GaMg2BaGe (space group No. 107) by DFT (r2SCAN) => width of the hyperbolic frequency range 0.21 eV, ⟨ε2^inter⟩ (800–2500 nm) 17
AgRhSc2 (space group No. 123) by DFT (r2SCAN) => mean atomic volume 18.2 A^3/atom
Sc2MgPt4In (space group P4/mmm) by DFT (r2SCAN) => mean atomic volume 17.1 A^3/atom
Au2InGa3 (space group P-1) by DFT (r2SCAN) => plasma frequency 5.77 eV, RMS Fermi velocity 8.95 ×10⁵ m/s, ρλ 13.9 ×10⁻¹⁶ Ω m², minimum plasma energy ħω_p 4.29 eV, maximum Drude plasma frequency 6.65 eV, product of bulk resistivity and mean free path (ρ0λ) along the optimal axis 10.6 ×10⁻¹⁶ Ω m²
Hg4Mg2CeLa (space group No. 166) by DFT (r2SCAN) => absolute local spin moment on Ce including SOC 0.98 μB
Mg6Ca2Ge3 (space group No. 189) by DFT (r2SCAN) => absorptive part of the interband relative permittivity at 0.5 eV 40, absorptive part of the interband relative permittivity at 0.75 eV 20, absorptive part of the interband relative permittivity at 1 eV 8.6, absorptive part of the interband relative permittivity at 1.25 eV 12, absorptive part of the interband relative permittivity at 1.5 eV 22, absorptive part of the interband relative permittivity at 2 eV 20
Mn2Cs5S6 (space group No. 15) by r2SCAN+rVV10 => per-atom electron population of the occupied Cs(5p) states 6.0, centroid of the occupied Cs 5p PDOS (EF = 0) -8.79 eV, per-atom electron population of the occupied Mn(3d) states 5.4, centroid of the occupied Mn 3d PDOS (EF = 0) -2.97 eV, per-atom electron population of the occupied S(3p) states 5.0, centroid of the occupied S 3p PDOS (EF = 0) -2.37 eV
AlCu2Ca (space group No. 194) by DFT (r2SCAN) => mean atomic volume 19.2 A^3/atom
Hg5Te4Se (space group R3m) by hybrid DFT (HSE06) => calculated band-gap energy 0.00 eV
Li2PbRuF8 (space group C2/m) by DFT (r2SCAN) => absolute local spin moment on Ru including SOC 1.12 μB
W2RuIr5 (space group Amm2) by DFT (r2SCAN) => plasma frequency 4.89 eV, RMS Fermi velocity 5.41 ×10⁵ m/s, ρλ 11.8 ×10⁻¹⁶ Ω m², minimum plasma energy ħω_p 4.66 eV, maximum Drude plasma frequency 5.30 eV, product of bulk resistivity and mean free path (ρ0λ) along the optimal axis 10.1 ×10⁻¹⁶ Ω m²
InTi4C2Te (space group No. 187) by DFT (r2SCAN) => Ti 3d projected DOS at the Fermi level (states/eV per Ti atom) 0.49, In 5s projected DOS at the Fermi level (states/eV per In atom) 0.023, In 5p projected DOS at the Fermi level (states/eV per In atom) 0.092, C 2p projected DOS at the Fermi level (states/eV per C atom) 0.021, Te 5s projected DOS at the Fermi level (states/eV per Te atom) 0.002, Te 5p projected DOS at the Fermi level (states/eV per Te atom) 0.10
BaPt2Zn3 (space group Cmcm) by DFT (r2SCAN) => bulk modulus B0 91 GPa
SnCdSbP (space group No. 24) by r2SCAN+rVV10 => bulk modulus B0 53 GPa
Hg2Rb3Cl2F5 (space group No. 139) by r2SCAN+SOC => spin-splitting energy ΔE (VB) 0.00 meV, valence-band linear Rashba/Dresselhaus spin-splitting coefficient 0.00 eV Å, SOC-induced conduction-band spin splitting 0.00 meV, conduction-band spin-splitting coefficient α 0.00 eV Å
N2H8SnP4O13 (space group No. 2) by r2SCAN+SOC => spin-splitting energy ΔE (VB) 0.00 meV, valence-band linear Rashba/Dresselhaus spin-splitting coefficient 0.00 eV Å, SOC-induced conduction-band spin splitting 0.00 meV, conduction-band spin-splitting coefficient α 0.00 eV Å